DFT results

Crystal & Symmetry & Theory & Result \\
\hline
orthorhombic C$_{9}$H$_{6}$O & P2$_{1}$2$_{1}$2$_{1}$, no. 19 & r2SCAN+rVV10 & c-axis hole effective mass 0.80 m0; hole effective mass along [100] 1.6 m0 \\
monoclinic Cs$_{3}$Sb$_{2}$(NO$_{3}$)$_{3}$F$_{6}$ & C2/c, no. 15 & r2SCAN meta-GGA & stiffness matrix element C$_{11}$ 23.8 GPa; stiffness matrix element C$_{12}$ 10.2 GPa; stiffness matrix element C$_{13}$ 8.7 GPa; stiffness matrix element C$_{22}$ 28.5 GPa; stiffness matrix element C$_{23}$ 12.6 GPa; stiffness matrix element C$_{33}$ 25.7 GPa \\
triclinic Ca$_{2}$Mo$_{3}$O$_{8}$ & P-1, no. 2 & r2SCAN+U & calculated direct band gap 1.61 eV \\
Fr2Rb3AtO6 & C2/m & r2SCAN meta-GGA & average volume per atom 22.1 Å^3/atom \\
KTlVCl4 & I4mm & r2SCAN+U+rVV10 & distance to the convex hull 27 meV per atom; volumetric mass density 3.87 g/cm³; formation energy with SOC -1.632 eV/atom \\
TlAg2GaTe4 & I-4 & r2SCAN+rVV10 & avg. Bader charge (Tl) 0.46 e; avg. Bader charge (Ag) 0.14 e; avg. Bader charge (Ga) 0.71 e; avg. Bader charge (Te) -0.36 e \\
orthorhombic HfMoGa & Imma, no. 74 & r2SCAN meta-GGA & C$_{abs}$/V of a small sphere in water (400–700 nm) 13 μm²/μm³; C$_{abs}$/V of a small sphere in water (700–1350 nm) 4.4 μm²/μm³ \\
Cs7Np3O6Cl12 & I-43d & r2SCAN+rVV10 & μ_O -0.05 Bohr magnetons \\
K2MnW3O12 & R-3m & HSE06 hybrid DFT & calculated direct band gap 3.07 eV; calculated E$_{gap}$ with SO coupling 2.78 eV \\
B11 TiAg & P4/nmm & r2SCAN meta-GGA & Re ε$_{r}$ at 633 nm wavelength -5.9; ε″(633 nm) 29 \\
trigonal KRu$_{2}$O$_{6}$ & P-31m, no. 162 & r2SCAN meta-GGA & average volume per atom 15.1 Å^3/atom \\
rhombohedral Mn$_{3}$RhS$_{6}$ & R-3, no. 148 & r2SCAN meta-GGA & Mn 3d electron count per atom (filled states) 5.3; barycentre of the filled part of the Mn 3d band referenced to the Fermi energy -3.52 eV; Rh 4d electron count per atom (filled states) 7.8; barycentre of the filled part of the Rh 4d band referenced to the Fermi energy -3.19 eV; S 3p electron count per atom (filled states) 4.6; barycentre of the filled part of the S 3p band referenced to the Fermi energy -3.84 eV \\
cubic TiNiIrAl & F-43m, no. 216 & r2SCAN meta-GGA & nearest-neighbour Ni–Al distance 2.60 angstrom; nearest-neighbour Ti–Ir distance 2.60 angstrom; nearest-neighbour Ti–Ni distance 2.60 angstrom \\
huntite-type CeFe3(BO3)4 & - & r2SCAN+U & Ce 5d electron count per atom (filled states) 1.1; occupied Ce 5d band center relative to the valence band maximum -5.26 eV; Ce 4f electron count per atom (filled states) 1.2; occupied Ce 4f band center relative to the valence band maximum -0.26 eV; Fe 3d electron count per atom (filled states) 5.6; occupied Fe 3d band center relative to the valence band maximum -7.73 eV \\
tetragonal Nb$_{8}$In & I4/mmm, no. 139 & r2SCAN meta-GGA & compression modulus 164 GPa \\
monoclinic Ag$_{2}$As$_{3}$ & C2/m, no. 12 & r2SCAN meta-GGA & stiffness matrix element C$_{46}$ 0.6 GPa \\